Computed values

| Formula | Symmetry | Method | Result |
|---|---|---|---|
| MnScCr2Se6 | R3 | DFT (r2SCAN) | barycentre of the filled part of the Se 4p band referenced to the Fermi energy -3.02 eV |
| Y₆AsTe₅ | C2/m, No. 12 | r2SCAN+rVV10 | barycentre of the filled part of the Te 5s band referenced to the Fermi energy -12.77 eV; number of 5p electrons per tellurium atom in filled states 4.6; barycentre of the filled part of the Te 5p band referenced to the Fermi energy -4.43 eV |
| Pt₂SbS₄ | I4₁/a, No. 88 | DFT (r2SCAN) | barycentre of the filled part of the S 3p band referenced to the Fermi energy -3.85 eV |
| Zr₄C₃As | P6₃/mmc, No. 194 | DFT (r2SCAN) | barycentre of the filled part of the As 4p band referenced to the Fermi energy -3.08 eV |
| Y₄GePTe₂ | P2/m, No. 10 | r2SCAN+rVV10 | barycentre of the filled part of the P 3p band referenced to the Fermi energy -3.24 eV; number of 5s electrons per tellurium atom in filled states 1.6; barycentre of the filled part of the Te 5s band referenced to the Fermi energy -12.29 eV; number of 5p electrons per tellurium atom in filled states 4.6; barycentre of the filled part of the Te 5p band referenced to the Fermi energy -3.92 eV |
| Pa₈TiS₁₇ | C2/m, No. 12 | DFT (r2SCAN) | barycentre of the filled part of the S 3p band referenced to the Fermi energy -4.02 eV |
| La4SnSeS2 | P2/m | r2SCAN+rVV10 | barycentre of the filled part of the Sn 5p band referenced to the Fermi energy -1.33 eV; number of 4p electrons per selenium atom in filled states 4.5; barycentre of the filled part of the Se 4p band referenced to the Fermi energy -4.00 eV; number of 3p electrons per sulfur atom in filled states 4.5; barycentre of the filled part of the S 3p band referenced to the Fermi energy -4.44 eV |
| Tl₃Co₂Cl₈ | C2/m, No. 12 | r2SCAN+U+rVV10 | barycentre of the filled part of the Cl 3p band referenced to the Fermi energy -1.98 eV |